Ag1 Si3 Sr2 [Fmmm, No. 69] by r²SCAN => 4d orbital population per Ag atom (occupied states) 9.8, mean energy of the filled silver 4d states measured from the Fermi level -5.62 eV, 3p orbital population per Si atom (occupied states) 3.5, mean energy of the filled silicon 3p states measured from the Fermi level -2.89 eV